{"formula": "the aqueous oxidation of the Si-As bond of SiH2(OH)-AsH2 (a cluster model of arsenic-doped silicon) by ClO⁻", "case": "3 further explicit waters, etchant at 1 mol/L, one-step oxidation", "xc": "LC-ωPBE-D3(BJ)/SMD//B3LYP-D4", "remark": "this method missed its lab check; only the oxidant's O transfer was searched, and its Cl transfer may be much faster", "maximum Gibbs energy rise from the reactants or any minimum to a later transition state at 25 °C [kJ mol⁻¹]": 40.7, "log₁₀(k_TST/s⁻¹) per bond (25 °C, [etchant] = 1 M)": 5.7}
{"formula": "aqueous-phase hydrolysis of the Si-O linkage by H₃O⁺ in the Si(CH₃)₃-OH cluster representing a low-κ organosilicate dielectric", "case": "3 extra explicit H2O, [etchant] = 1 M, direct route, no adduct", "xc": "LC-ωPBE-D3(BJ)/SMD//B3LYP-D4", "remark": "this method missed its lab check; a lower path may exist; probably too high, as the hydronium must stay beside the bond", "maximum Gibbs energy rise from the reactants or any minimum to a later transition state at 25 °C [kJ mol⁻¹]": 70.8, "log₁₀(k_TST/s⁻¹) per bond (25 °C, [etchant] = 1 M)": 0.4}
{"formula": "aqueous cleavage of the Ti-N bond of Ti(OH)3-NHTi(OH)3 (a cluster model of the oxidised surface of a nitride of Ti) by HF2⁻ with NH4⁺", "case": "microsolvated by 3 additional H2O, c(preassociated etchant) = 1 mol/L, entering ligand first adds to the metal center", "xc": "PBE0-D3(BJ)/SMD//B3LYP-D4", "remark": "this method missed its lab check; rough, as its top isn't a saddle; the metal has fewer neighbors than in many solids, so may react far more easily than its film; the metal may hold too few waters; ωB97M-V's barriers on metals are below measured ones; forms with a further bridge, which can be much lower, were left out", "maximum Gibbs energy rise from the reactants or any minimum to a later transition state at 25 °C [kJ mol⁻¹]": 25.2, "lg(k/s⁻¹) per bond from Eyring theory at 25 °C and c(preassociated etchant) = 1 mol/L": 8.4}